HSE06 ΔSCF run on non-crystalline Al2O3 layer over a non-crystalline InGaZnO4 underlayer, O atom (bonded to 1 Ga at 1.83 Å, 1 Al at 1.86 Å and 1 Zn at 1.98 Å; 3.0 Å from the defect's centre; 0.8 Å into the amorphous InGaZnO4 from the interface) at a Ga vacancy with added 2 H (charge -1; 2.3 Å into the amorphous InGaZnO4 from the interface) in a stack (remark: atoms' shifts narrowly missed their lab check; one small model of the interface; includes a wider rearrangement of the stack; an unsure alignment; the passivant doesn't stay bonded at the defect) finished: ΔEB(O 1s) relative to the same atom in the defect-free system = 0.13 eV
r²SCAN ΔSCF on HSE06 geometries run on HfO2/SiO2 gate stack on Si0.5Ge0.5(001) biaxially strained to Si, O atom (bonded to 1 Si at 1.56 Å and 1 Hf at 2.01 Å with an angle of 126°; 0.1 Å into the amorphous HfO2 from the SiO2/HfO2 interface nearest the channel's upper face) in a stack (remark: atoms' shifts narrowly missed their lab check; one small model of the interface; the alloy is an ordered stand-in; includes this model's interface dipole) finished: O 1s XPS chemical shift referenced to the mean line in the interior of the amorphous SiO2 above the channel = -1.65 eV
HSE06 ΔSCF run on non-crystalline HfO2 layer over a non-crystalline SiO2 underlayer, O atom (bonded to 1 H at 0.98 Å, 1 Si at 1.66 Å and 1 Hf at 2.35 Å; bonded to the added H; 0.7 Å into the amorphous SiO2 from the interface) at interstitial H (charge +1; 0.9 Å into the amorphous SiO2 from the interface) in a stack (remark: atoms' shifts narrowly missed their lab check; one small model of the interface; includes this model's interface dipole) finished: O 1s chemical shift from the average binding energy in the bulk-like region of the amorphous HfO2 in the absence of the defect = 3.12 eV
HSE06 ΔSCF on r²SCAN geometries run on gallium zinc oxide (amorphous, 1 Ga per 2 Zn), O atom (neighbours Zn at 1.82 Å (which has 3 O), Zn at 1.93 Å (4 O), Zn at 1.95 Å (5 O); 3.61 Å from the defect) at an O vacancy (charge +2; the missing O was bonded to 2 Ga and 2 Zn; nearest metals Zn at 2.1 Å, Ga at 2.5 Å, Ga at 2.6 Å, Ga at 2.6 Å and Zn at 2.7 Å) (remark: not checked against measurements; a learned potential made the glass; without the cell's charged background, about 0.2 eV higher per unit of positive charge) finished: O 1s XPS binding energy shift vs. the mean over O atoms in the defect-free film = -1.02 eV